When the TiRu(110)/SiGe(110) interface is calculated with r²SCAN+rVV10, the d_min (film–substrate) is 2.39 Å and the dipole potential step across the interface is -0.383 eV.
When Fm-3m Na2Te(110) on P4mm BaTiO3(210), fit 2 is calculated with r²SCAN+rVV10 with HSE06 band edges, the band offset VBM(film) − VBM(substrate) is 0.823 eV and the band offset CBM(film) − CBM(substrate) is 0.258 eV.
We ran r²SCAN+rVV10 on P63mc GaN(11-20) on Pm-3m K3OI(100) and found that its ideal work of separation (W_sep) is 1.68 J m⁻², its d_min (film–substrate) is 1.92 Å and its dipole potential step across the interface is 4.04 eV.
We ran r²SCAN+rVV10 with HSE06 band edges on BeTe(110) on K₂HgO₂(101), fit 3 and found that its band offset VBM(film) − VBM(substrate) is -0.954 eV and its band offset CBM(film) − CBM(substrate) is -1.86 eV.
We ran r²SCAN+rVV10 with HSE06 band edges on a SrGa₄(101) contact on RbErO₂(0001) (remark: this method failed a lab check: a barrier's change between two metals on one substrate; 4f levels left out) and found that its n-type Schottky barrier height is 4.36 eV and its p-type Schottky barrier height is 0.729 eV.
When Fm-3m TaC(100) on C2/m SrBi2O4(100) is calculated with r²SCAN+rVV10, the d_min (film–substrate) is 2.24 Å and the dipole potential step across the interface is 1.13 eV.
We ran r²SCAN+rVV10 on the Na(110)/Ta₂Se₃(101̄) interface and found that its ideal work of separation (W_sep) is 0.841 J m⁻², its d_min (film–substrate) is 2.83 Å and its ΔΦ (film relative to the substrate) is -1.67 eV.
When a film of Rh(111) on corundum-structured Ga₂O₃(011̄2) is calculated with r²SCAN+rVV10 (remark: this method failed a lab check: a work of adhesion's change between two substrates), the separation work is 1.89 J m⁻², the W_adh (upper limit 2 × metal surface energy) is 1.89 J m⁻² and the contact angle θ is 107 deg.
When CoSi2 on Si is measured, the Schottky barrier for electrons is 0.64 eV (n-type, highest reported value) and the Schottky barrier for holes is 0.42 eV (single crystal, film, (110) face, p-type, epitaxial (110), tentatively 8-fold interface). When the CoSi₂/Si(111) contact is calculated with r²SCAN with HSE06 band edges, the n-type Schottky barrier height is 0.452 eV and the p-type Schottky barrier height is 0.667 eV.
When a Ta₂N(0001) contact on Rb₂S(111) is calculated with r²SCAN+rVV10 with HSE06 band edges (remark: this method failed a lab check: a barrier's change between two metals on one substrate), the n-type Schottky barrier height is 0.226 eV and the p-type Schottky barrier height is 2.73 eV.
We ran r²SCAN+rVV10 with HSE06 band edges on a RuB₂(100) contact on SrZn₂As₂(0001), fit 2 (remark: this method failed a lab check: a barrier's change between two metals on one substrate) and found that its n-type Schottky barrier height is 0.367 eV and its p-type Schottky barrier height is 0.720 eV.
We ran HSE06 with r²SCAN's spin-orbit shift on the SnO/WSe₂ vdW heterojunction and found that its calculated band gap of the bottom layer is 1.72 eV and its calculated band gap of the top layer is 3.96 eV.
We ran r²SCAN+rVV10 with HSE06 band edges on a Zr₂Ni(101) contact on K₃OI(100) (remark: this method failed a lab check: a barrier's change between two metals on one substrate) and found that its n-type Schottky barrier height is -0.189 eV and its p-type Schottky barrier height is 2.54 eV.
When a film of Ag(001) on SrF₂(111) is calculated with r²SCAN+rVV10 (remark: this method failed a lab check: a work of adhesion's change between two substrates), the separation work is 0.430 J m⁻², the W_adh (upper limit 2 × metal surface energy) is 0.431 J m⁻² and the contact angle θ is 132 deg.
When the Mo₀.₅W₀.₅Te₂/MoS₂ vdW heterojunction is calculated with r²SCAN+rVV10 with HSE06 band edges (remark: this method failed a lab check: barrier for holes), the band offset VBM(bottom layer) − VBM(top layer) is -1.26 eV.
We ran r²SCAN+rVV10 with HSE06 band edges on an Al(100) contact on CuGaTe₂(103), fit 3 (remark: this method failed a lab check: a barrier's change between two metals on one substrate) and found that its n-type Schottky barrier height is 0.716 eV and its p-type Schottky barrier height is 0.484 eV.
We ran r²SCAN+rVV10 on Fm-3m NaBr(100) on F-43m CuI(100) and found that its ideal work of separation (W_sep) is 0.276 J m⁻², its d_min (film–substrate) is 2.47 Å and its dipole potential step across the interface is -1.46 eV.
We ran r²SCAN+rVV10 with HSE06 band edges on phosphorene monolayer in contact with Au(110) (remark: this method failed a lab check: a barrier's change between two contacts, against spectra) and found that its n-type Schottky barrier height is 0.447 eV and its p-type Schottky barrier height is 1.07 eV.
When MoSSe monolayer (S side down) in contact with ZrSiSe is calculated with r²SCAN+rVV10, the work per unit area to rigidly separate the interface is 0.297 J m⁻², the interfacial spacing is 3.34 Å, the work function Φ of the contact is 4.92 eV and the E_vac(with sheet) − E_vac(without sheet) is -0.601 eV.
When RbO(011) on BaZnO₂(0001), fit 3 is calculated with r²SCAN+rVV10 with HSE06 band edges, the band offset VBM(film) − VBM(substrate) is 1.12 eV and the band offset CBM(film) − CBM(substrate) is 0.640 eV.
We ran r²SCAN+rVV10 with HSE06 band edges on ZnSnP₂(100) on TiO₂(112) (I4₁/amd) and found that its band offset VBM(film) − VBM(substrate) is 2.85 eV and its band offset CBM(film) − CBM(substrate) is 0.979 eV.
We ran r²SCAN+rVV10 on Fd-3m Si(111) on Fm-3m ThO2(111), fit 3 and found that its d_min (film–substrate) is 1.71 Å.
We ran r²SCAN+rVV10 on Pm-3m NdZn(110) on Ia-3 Gd2O3(110) (remark: this method failed a lab check: work of separation) and found that its ideal work of separation (W_sep) is 1.84 J m⁻².
When a film of Ir(001) on β-gallia-structured Ga₂O₃(100) is calculated with r²SCAN+rVV10, the interfacial separation is 2.22 Å.
When the ferroelectric orthorhombic ZrO₂(110)/AlInAs₂(100) [zincblende (110)] interface is calculated with r²SCAN+rVV10, the ideal work of separation (W_sep) is 1.30 J m⁻², the d_min (film–substrate) is 1.73 Å and the dipole potential step across the interface is -2.07 eV.
We ran r²SCAN+rVV10 with HSE06 band edges on Fe(110) on CaWO4(001) (scheelite structure) and found that its n-type Schottky barrier height is 1.25 eV.
When the K₂MgH₄(001)/monoclinic Al₂O₃(100) interface is calculated with r²SCAN+rVV10, the ideal work of separation (W_sep) is 0.453 J m⁻², the d_min (film–substrate) is 1.87 Å and the dipole potential step across the interface is -2.53 eV.
We ran DFT-r2SCAN on GaN with an Y₀.₈Sm₀.₂O₁.₅ overlayer (remark: a learned potential made the glass) and found that its volumetric mass density of the gate dielectric is 5.40 g/cm^3 and its insulator ε_∞ is 3.84.
We ran r²SCAN+rVV10 with HSE06 band edges on HfS₂(0001) on BaGeO₃(001) and found that its band offset VBM(film) − VBM(substrate) is 0.00423 eV and its band offset CBM(film) − CBM(substrate) is -3.65 eV.
We ran r²SCAN+rVV10 with HSE06 band edges on a film of Ag(111) on baddeleyite-structured HfO₂(111) and found that its n-type Schottky barrier height is 1.80 eV.
We ran r²SCAN+rVV10 on P-3m1 Ag2F(10-10) on Pnma BeAl2O4(100) (remark: this method failed a lab check: work of separation) and found that its ideal work of separation (W_sep) is 2.42 J m⁻².
We ran r²SCAN+rVV10 with HSE06 band edges on the MoTe₂/WSeS vdW heterojunction and found that its band offset CBM(top layer) − CBM(bottom layer) is 0.244 eV.